1. substrate-free HfO$_2$ film 6 cation layers thick, cut parallel to the ($\bar{1}$11) plane of the monoclinic P21/c crystal, bare, doped with 1 N for O and 1 F for O per 44 Å² cell, dopants in the outermost cation layer: LDA on r²SCAN+rVV10 geometries (remark: not checked against measurements) solution energy (taking up HF and NH3 and giving off H2O) 0.916 eV per N, ΔE$_{vac}$(doped) − ΔE$_{vac}$(undoped) with ΔE$_{vac}$ taken as dopant-side face minus far face -0.40 eV
2. freestanding ZrO$_2$ membrane with (100) faces and 6 cation layers, derived from the polar oIII polymorph (Pca2_1), polar axis c, 1×2 cell, bare, doped with 2 N for O and 1 O vacancy per 51 Å² cell, dopants in the middle layers: LDA on r²SCAN+rVV10 geometries (remark: not checked against measurements; the doped film is only metastable) ΔE$_{sol}$ (reactant NH$_3$, product H$_2$O) 3.098 eV per N, size of the change in the vacuum-level discontinuity caused by doping 0.13 eV
3. a free-standing (-111) film of 6 cation layers cut from monoclinic (P21/c) Hf0.5Zr0.5O2, Hf and Zr in alternate planes, bare, doped with 2 N for O and 1 O vacancy per 44 Å² cell, dopants in the middle layers: r²SCAN on r²SCAN+rVV10 geometries (remark: not checked against measurements) ΔE$_{sol}$ (reactant NH$_3$, product H$_2$O) 3.241 eV per N, size of the change in the vacuum-level discontinuity caused by doping 0.28 eV